DFT results

Ba2HgP2 (Ibam), temperature: 300 by Boltzmann equation in PET-MAD, on a structure that the potential relaxed and DFT didn't => off-diagonal share of the lattice thermal conductivity at 300 K in an MLIP-based BTE calculation 19 %, MLIP-BTE ratio of four-phonon to total scattering for heat-conducting modes at T = 300 K 11 %, MLIP-BTE mean free path Λ50 at 50% thermal conductivity accumulation at 300 K 9.2 nm
RbIn4 (I4/mmm) by r2SCAN+rVV10 => largest plasma energy ħω_p along any direction 5.21 eV, plasma frequency anisotropy (ωp,max − ωp,min) 2.53 eV